Computed values

| Compound | Symmetry | Case | Method | Remark | Result | measured |
|---|---|---|---|---|---|---|
| trigonal Al4As5BiIn2 | P3m1 | - | PBEsol | - | lowest ω_opt(Γ) (< 0 if imaginary) 27.28 cm⁻¹ | - |
| TaRhCu4 | F-43m | - | PBEsol | - | average volume per atom 12 Å³/atom | - |
| C23H25NO4 | P-1 | at 2 GPa | HISS | - | calculated bandgap 2.8 eV | - |
| CrFePt6 | P4/mmm | - | v2-sregTM | - | density of states within about 0.2 eV of the Fermi energy 1.063 states/eV per atom; spin polarisation in the vicinity of the Fermi level 28.48 %; largest on-site spin moment 3.354 μB | - |
| monoclinic Hf2PtS2Se4 | Cm | +1% axial strain in the [001] direction | evGW0@r2SCAN | - | calculated lowest direct band-gap energy E_dir 1.851 eV | - |
| tetragonal Al2GaN4Sc | I-4m2 | - | HSE06 | - | effective mass of electrons 0.31 m₀ | - |
| orthorhombic CuNiSn | Imma | pressurized to 4.5 GPa | PBEsol+DMFT | - | largest persistent d-electron local moment in the paramagnet 0.106 μB; max. d-shell μ_inst 0.973 μB; quasiparticle mass renormalization 1.335 | - |
| Pt7Cu | Fm-3m | +1% uniaxial strain along [111] | r2SCAN | - | cell length a 7.822 Å; calculated density 19.84 g/cm3; mean nearest-neighbor separation 2.753 Å; minimum first-shell distance around Pt 2.753 Å; maximum distance from Pt to its first-shell neighbors 2.778 Å; mean ε_trans -0.326 % | unstrained Pt7Cu (kitagohaite, Ca7Ge type, Fm-3m): a = 7.789 Å (powder XRD), density 19.958 g/cm³ (calculated from X-ray cell) |
| rhombohedral Au4W | R-3m | - | PET-OMat-S (machine-learned potential) | - | shear modulus (VRH average) 12.07 GPa; VRH Young's modulus 35.32 GPa; stiffness matrix element C11 200.7 GPa; stiffness matrix element C12 186.2 GPa; stiffness matrix element C13 119.2 GPa; stiffness matrix element C33 183.3 GPa | - |
| triclinic C22H25Br2NO2S2Sn | P-1 | - | HSE06+D3(BJ) | - | ΔE_f -0.1 eV per atom | - |
| tetragonal BiGaHf2Ni2 | P-4m2 | - | PBEsol | - | shear modulus (VRH average) 76.15 GPa; VRH Young's modulus 192.6 GPa; stiffness matrix element C11 239.3 GPa; stiffness matrix element C12 89.12 GPa; stiffness matrix element C13 80.19 GPa | - |
| trigonal Fe7Ni2 | P-3m1 | - | r2SCAN | - | magnetization M 2.4 μB/atom | - |
| cubic Cd3SnTe4 | Pm-3m | +1.5% shear, axes [110] and [001] | HSE06 | - | density of states within about 0.2 eV of the Fermi energy 0.149 states/eV per atom | - |
| hexagonal GeN2Ti3 | P63/mmc | - | MACE-MPA-0 (machine-learned potential) | - | ΔE_f -1.4 eV per atom | - |
| orthorhombic CoCuRh4Ru2 | C222 | - | PBEsol | - | bulk modulus 274 GPa | - |
| AlGaS3 | Pmm2 | - | PBEsol | - | orientationally averaged effective hole mass (harmonic average) 0.956 m₀ | - |
| trigonal SSiZn | P3m1 | in the HgSiS lattice | HSE06 | - | calculated bandgap 0.8 eV | - |
| Mn4N | Pm-3m | +1.5% biaxial strain in the (110) plane | LDA | - | magnetization M 0.3 μB/atom | unstrained Mn4N (Pm-3m): saturation moment per atom 0.24 μB (0 K, magnetization) |
| cubic Hf7Te | Fm-3m | - | HSE06 | - | density of states within about 0.2 eV of the Fermi energy 0.903 states/eV per atom | - |
| Mg3ZnGe2Si2O12 | P1 | - | AM05 | doubtful: it includes the strain energy of another functional's geometry | ΔE_f -2.3 eV per atom | - |
| Fe3Pt | P2/m | - | PBEsol+SOC | - | density of states within about 0.2 eV of the Fermi energy 0.781 states/eV per atom; largest on-site spin moment 2.691 μB; maximum absolute site-resolved orbital moment m_orb 0.063 μB | Fe3Pt (Cu3Au type, Pm-3m): ordered moment 2.7 μB (for Fe, 4.2 K, atomically ordered) |
| Ir4CoAl5 | P4/mmm | +2.4% biaxial strain in the (001) plane, other dimensions held | PBEsol | - | density of states within about 0.2 eV of the Fermi energy 0.244 states/eV per atom; spin polarisation in the vicinity of the Fermi level 7.79 %; largest on-site spin moment 0.491 μB; average in-plane stress (tensile positive) 11.51 GPa | - |
| trigonal As2Ba3S8 | P-3m1 | - | HSE06 | - | strong optical absorption onset E_onset at 10 μm⁻¹ 3.971 eV; power reflection coefficient at 589 nm 16.32 %; 589 nm refractive index 2.356; extinction coefficient at 589 nm 0.000; 193 nm refractive index 2.893; extinction coefficient at 193 nm 1.276 | - |
| tetragonal Au3CuLa2Pb4 | P-4m2 | - | WC | doubtful | density of states within about 0.2 eV of the Fermi energy 0.384 states/eV per atom | - |